Simulation summary

compound, symmetry, method, result
Mg2MnVO4, #119, r2SCAN+U, magnetic moment 0.0 Bohr magnetons per atom
MoS, C2/m, r2SCAN+rVV10, calculated density 6.06 g cm⁻³; formation energy with respect to competing phases 67 meV per atom; E_coh per atom 5.22 eV per atom; DOS(EF) 0.21 per eV per atom